Computed values

a-HfO2 with an OH site density of 6.7 sites/nm², reaction [C6H6N]* + HfCp2Cl2 → Cl* + [C6H6N]Hf(C5H5)2Cl (HfCp2Cl2 = dichlorobis(cyclopentadienyl)hafnium) at a full inhibitor layer of aniline (bound by aniline + OH* → C6H6N* + H2O; 4.2 per nm²), 1.19 nm² supercell, gas pressure 10 Pa | transition-state theory on r²SCAN+rVV10 (remark: not checked against measurements; one patch of a glass that a learned potential made; with estimated vibrations) | Arrhenius activation energy referenced to the adsorbed state at 250 °C 2.21 eV | log₁₀ of the Arrhenius prefactor for the surface reaction starting from the adsorbed state, in s⁻¹, at 250 °C 13.4 | common logarithm of the forward reaction rate coefficient (per second, from the adsorbed state) at 250 °C -7.9 | lg(k_rev/s⁻¹), T = 250 °C -6.2 | kB T² d ln k_des/dT for the gaseous product at 250 °C 1.05 eV | log10 of the pre-exponential factor for product desorption in s⁻¹ at 250 °C 17.9
a-Al2O3 with an OH site density of 7.2 sites/nm², reaction O-H* + SiMe2(NMe2)2 → O-SiMe2(NMe2)* + HNMe2 (SiMe2(NMe2)2 = bis(dimethylamino)dimethylsilane), 1.11 nm² supercell, gas pressure 10 Pa | transition-state theory on optB88-vdW//r²SCAN+rVV10 (remark: r2SCAN+rVV10 missed its lab check on sticking probabilities; a higher saddle may lie on the way; one patch of a glass that a learned potential made; the slab has a lower form) | Arrhenius activation energy referenced to the adsorbed state at 250 °C 0.78 eV | common logarithm of the forward reaction rate coefficient (per second, from the adsorbed state) at 250 °C 4.1 | lg(k_rev/s⁻¹), T = 250 °C 13.0 | log10 of the reactive sticking probability at 250 °C -3.3
amorphous Si3N4 with 4.3 NH2 and 4.3 NH per nm², reaction N-H* + MoO2Cl2 → N-MoO2Cl* + HCl at a full inhibitor layer of pinacolborane (bound by HBpin + H* → BC6H12O2* + H2; 1.7 per nm²), less one molecule per cell,, 1.16 nm² cell, gas at 10 Pa | transition-state theory on HSE06-D3(BJ)//r²SCAN+rVV10 (remark: not checked against measurements; its edge-sharing tetrahedra may be unusually reactive; one patch of a glass that a learned potential made; the slab has a lower form; with estimated vibrations) | Arrhenius activation energy referenced to the adsorbed state at 400 °C 1.30 eV | common logarithm of the forward reaction rate coefficient (per second, from the adsorbed state) at 400 °C 3.5 | lg(k_rev/s⁻¹), T = 400 °C 9.9 | kB T² d ln k_des/dT for the gaseous product at 400 °C 0.51 eV | log10 of the rate coefficient for desorption of the gaseous product in s⁻¹ at 400 °C 11.5 | log10 of the reactive sticking probability at 400 °C -1.1
clean Ru(0001), reaction [C2H3O2]* + RuCp2 → C5H5* + [C2H3O2]Ru(C5H5)* (RuCp2 = bis(cyclopentadienyl)ruthenium) at a full inhibitor layer of acetic acid (bound by AcOH → C2H3O2* + ½ H2; 7.6 per nm²), 1.57 nm² supercell, gas pressure 10 Pa | transition-state theory on optB88-vdW//r²SCAN+rVV10 (remark: not checked against measurements; from a constrained structure, not a true saddle; with estimated vibrations) | Arrhenius activation energy referenced to the adsorbed state at 250 °C 6.05 eV | common logarithm of the forward reaction rate coefficient (per second, from the adsorbed state) at 250 °C -46.2 | log10 of the reactive sticking probability at 250 °C -59.1
bare CoSi2(111), ending in a Si-Co-Si trilayer, reaction H2 → H* + H*, 1.10 nm² cell, gas at 10 Pa | transition-state theory on optB88-vdW//r²SCAN+rVV10 (remark: r2SCAN+rVV10 missed its lab check on barriers) | Arrhenius activation energy referenced to the adsorbed state at 250 °C 0.51 eV | common logarithm of the forward reaction rate coefficient (per second, from the adsorbed state) at 250 °C 6.2 | lg(k_rev/s⁻¹), T = 250 °C 7.0 | log10 of the reactive sticking probability at 250 °C -4.9
bare Mo(110), reaction [C4H7O]* + Mo(CO)6 → [C4H7O]Mo(CO)5* + CO at a full inhibitor layer of butanal (bound by butanal → C4H7O* + ½ H2; 5.9 per nm²), 1.54 nm² cell, gas at 10 Pa | transition-state theory on optB88-vdW//r²SCAN+rVV10 (remark: not checked against measurements; from a constrained structure, not a true saddle; with estimated vibrations) | Arrhenius activation energy referenced to the adsorbed state at 250 °C 3.79 eV | common logarithm of the forward reaction rate coefficient (per second, from the adsorbed state) at 250 °C -27.6 | log10 of the reactive sticking probability at 250 °C -39.3
hydroxylated monoclinic ZrO2(-111) with 4.5 bridging OH nm⁻², reaction O-H* + Ru(dmpd)2 → O-Ru(dmpd)* + Hdmpd (Ru(dmpd)2 = bis(2,4-dimethylpentadienyl)ruthenium), 1.33 nm² supercell, gas pressure 10 Pa | transition-state theory on rev-vdW-DF2//r²SCAN+rVV10 (remark: this method missed its lab check on sticking probabilities) | Arrhenius activation energy referenced to the adsorbed state at 250 °C 1.28 eV | common logarithm of the forward reaction rate coefficient (per second, from the adsorbed state) at 250 °C -0.1 | lg(k_rev/s⁻¹), T = 250 °C 6.5 | log10 of the reactive sticking probability at 250 °C -10.4
methylated amorphous SiO2 with 2.8 Si-CH3/nm² and 1.4 OH/nm² (model of SiOCH), reaction C2F3O2* + H2 → CF3COOH + H* at a full inhibitor layer of CF3COOH (bound by CF3COOH + OH* → C2O2F3* + H2O; 0.7 per nm²), 1.45 nm² supercell, gas pressure 10 Pa | transition-state theory on rev-vdW-DF2//r²SCAN+rVV10 (remark: r2SCAN+rVV10 missed its lab check on layers' densities and losses; one patch of a glass that a learned potential made; the slab may have a lower form) | Arrhenius activation energy referenced to the adsorbed state at 250 °C 1.77 eV | common logarithm of the forward reaction rate coefficient (per second, from the adsorbed state) at 250 °C -8.0 | lg(k_rev/s⁻¹), T = 250 °C 2.8 | log10 of the reactive sticking probability at 250 °C -19.9
clean TiN(100), reaction MoF6 → MoF5* + F* at a full inhibitor layer of pyridine (bound by pyridine → C5H4N* + ½ H2; 4.5 per nm²), 1.78 nm² supercell, gas pressure 10 Pa | transition-state theory on rev-vdW-DF2//r²SCAN+rVV10 (remark: not checked against measurements; each molecule is taken to wait as the bound ion; from a constrained structure, not a true saddle; its electronic state is in doubt; the adsorbed precursor is ionized, so this holds only at about one per cell; the top may be a constrained point on the way into the layer; with estimated vibrations) | Arrhenius activation energy referenced to the adsorbed state at 400 °C 1.19 eV | common logarithm of the forward reaction rate coefficient (per second, from the adsorbed state) at 400 °C 3.2 | log10 of the site-normalised forward rate (s⁻¹) at 400 °C, reverse step neglected 3.2
bare Cu(111), reaction MoCl5 → MoCl4* + Cl* at a full inhibitor layer of 3-hexyne (bound by hexyne → C6H9* + ½ H2; 2.7 per nm²), less one molecule per cell,, 1.48 nm² cell, gas at 10 Pa | transition-state theory on optB88-vdW//r²SCAN+rVV10 (remark: not checked against measurements; an unconfirmed saddle; the inhibitors move aside, over an unknown barrier; with estimated vibrations) | Arrhenius activation energy referenced to the adsorbed state at 400 °C 0.23 eV | common logarithm of the forward reaction rate coefficient (per second, from the adsorbed state) at 400 °C 11.5 | lg(k_rev/s⁻¹), T = 400 °C 12.5 | log10 of the site-normalised forward rate (s⁻¹) at 400 °C, reverse step neglected 4.1
clean W(110), reaction [C4H4S]* + Mo(CO)6 → [C4H4S]Mo(CO)5* + CO at a full inhibitor layer of thiophene (bound by thiophene → C4H4S*; 2.7 per nm²), 1.48 nm² supercell, gas pressure 10 Pa | transition-state theory on optB88-vdW//r²SCAN+rVV10 (remark: not checked against measurements; from a constrained structure, not a true saddle; the top may be a constrained point on the way into the layer; with estimated vibrations) | Arrhenius activation energy referenced to the adsorbed state at 250 °C 0.72 eV | common logarithm of the forward reaction rate coefficient (per second, from the adsorbed state) at 250 °C 3.4 | log10 of the reactive sticking probability at 250 °C -7.3
Si0.5Ge0.5(100)-(2×1), with one Cl on each dimer atom, reaction Cl* + GeH4 → H* + GeH3Cl, 1.22 nm² cell, gas at 10 Pa | transition-state theory on r²SCAN+rVV10 (remark: this method missed its lab check on sticking probabilities; one random arrangement of the alloy) | Arrhenius activation energy referenced to the adsorbed state at 250 °C 1.36 eV | log₁₀ of the Arrhenius prefactor for the surface reaction starting from the adsorbed state, in s⁻¹, at 250 °C 11.0 | common logarithm of the forward reaction rate coefficient (per second, from the adsorbed state) at 250 °C -2.2 | lg(k_rev/s⁻¹), T = 250 °C 1.3 | log10 of the reactive sticking probability at 250 °C -15.1
Cu2O(100) slab with 5.6 bridge-bonded OH per nm² (native Cu oxide model), reaction HfCl4 → HfCl3* + Cl* at a full inhibitor layer of ethanol (bound by EtOH + OH* → C2H5O* + H2O; 5.6 per nm²), less one molecule per cell,, 1.43 nm² supercell, gas pressure 10 Pa | transition-state theory on rev-vdW-DF2//r²SCAN+rVV10 (remark: not checked against measurements; a higher saddle may lie on the way; with estimated vibrations) | Arrhenius activation energy referenced to the adsorbed state at 250 °C 0.27 eV | common logarithm of the forward reaction rate coefficient (per second, from the adsorbed state) at 250 °C 10.3 | log10 of the site-normalised forward rate (s⁻¹) at 250 °C, reverse step neglected 3.2
clean Pt(111), reaction Hf(NMe2)4 → C8H23HfN4* + H* (by C-H scission; Hf(NMe2)4 = tetrakis(dimethylamido)hafnium) at a full inhibitor layer of bis(dimethylamino)dimethylsilane (bound by SiMe2(NMe2)2 → SiC6H17N2* + ½ H2; 1.2 per nm²), 1.67 nm² supercell, gas pressure 10 Pa | transition-state theory on rev-vdW-DF2//r²SCAN+rVV10 (remark: not checked against measurements; an unconfirmed saddle; other bonds change too; with estimated vibrations) | Arrhenius activation energy referenced to the adsorbed state at 250 °C 0.61 eV | common logarithm of the forward reaction rate coefficient (per second, from the adsorbed state) at 250 °C 7.3 | lg(k_rev/s⁻¹), T = 250 °C 5.2 | log10 of the reactive sticking probability at 250 °C -6.2
a-Ta2O5 with an OH site density of 4.7 sites/nm², reaction O-H* + MoCl5 → O-MoCl4* + HCl at a full inhibitor layer of (dimethylamino)trimethylsilane (bound by SiMe3(NMe2) + H* → SiC3H9* + C2H7N; 3.9 per nm²), less one molecule per cell,, 1.27 nm² supercell, gas pressure 10 Pa | transition-state theory on rev-vdW-DF2//r²SCAN+rVV10 (remark: not checked against measurements; from a constrained structure, not a true saddle; one patch of a glass that a learned potential made; the slab has a lower form; the true top may be higher; with estimated vibrations) | Arrhenius activation energy referenced to the adsorbed state at 400 °C 1.41 eV | common logarithm of the forward reaction rate coefficient (per second, from the adsorbed state) at 400 °C 1.8 | log10 of the reactive sticking probability at 400 °C -12.5
Si(100) (2×1) reconstructed surface with every dimer atom capped by one Cl, reaction Cl* + GeH4 → H* + GeH3Cl, 1.18 nm² supercell, gas pressure 10 Pa | transition-state theory on ωB97M-V//r²SCAN+rVV10 (remark: r2SCAN+rVV10 missed its lab check on sticking probabilities) | Arrhenius activation energy referenced to the adsorbed state at 250 °C 1.67 eV | common logarithm of the forward reaction rate coefficient (per second, from the adsorbed state) at 250 °C -5.2 | lg(k_rev/s⁻¹), T = 250 °C -0.8 | log10 of the reactive sticking probability at 250 °C -18.0
AlN(0001), with NH2 on three in four of the top Al atoms and NH3 on the rest, reaction N-H* + Ru(acac)3 → N-Ru(acac)2* + Hacac (Ru(acac)3 = tris(acetylacetonato)ruthenium), 1.00 nm² cell, gas at 10 Pa | transition-state theory on rev-vdW-DF2//r²SCAN+rVV10 (remark: this method missed its lab check on sticking probabilities; a higher saddle may lie on the way; crowded by its periodic images; the polar slab has an unscreened field) | Arrhenius activation energy referenced to the adsorbed state at 250 °C 1.24 eV | common logarithm of the forward reaction rate coefficient (per second, from the adsorbed state) at 250 °C -0.1 | lg(k_rev/s⁻¹), T = 250 °C 10.7 | log10 of the reactive sticking probability at 250 °C -14.2
amorphous WO3 with 4.1 OH per nm² (a model of tungsten's native oxide), carrying the product of O-H* + MoO2Cl2 → O-MoO2Cl* + HCl, reaction MoO2Cl* + H2 → MoHO2* + HCl, 1.46 nm² supercell, gas pressure 10 Pa | transition-state theory on HSE06-D3(BJ)//r²SCAN+rVV10 (remark: not checked against measurements; a lower path may exist; one patch of a glass that a learned potential made; the precursor's own reaction is doubtful) | Arrhenius activation energy referenced to the adsorbed state at 250 °C 1.26 eV | common logarithm of the forward reaction rate coefficient (per second, from the adsorbed state) at 250 °C -2.8 | lg(k_rev/s⁻¹), T = 250 °C 8.6 | log10 of the reactive sticking probability at 250 °C -15.0
amorphous MoO3 with 4.1 × 10¹⁴ OH/cm² (model of Mo native oxide), reaction Si(nPr)(OMe)3 → Si(nPr)(OMe)2* + OMe* (Si(nPr)(OMe)3 = trimethoxy(propyl)silane), 1.46 nm² supercell, gas pressure 10 Pa | transition-state theory on r²SCAN+rVV10 (remark: this method missed its lab check on sticking probabilities; from a constrained structure, not a true saddle; one patch of a glass that a learned potential made; with estimated vibrations) | Arrhenius activation energy referenced to the adsorbed state at 250 °C 0.68 eV | log₁₀ of the Arrhenius prefactor for the surface reaction starting from the adsorbed state, in s⁻¹, at 250 °C 11.9 | common logarithm of the forward reaction rate coefficient (per second, from the adsorbed state) at 250 °C 5.3 | lg(k_rev/s⁻¹), T = 250 °C 3.1 | log10 of the site-normalised forward rate (s⁻¹) at 250 °C, reverse step neglected -0.4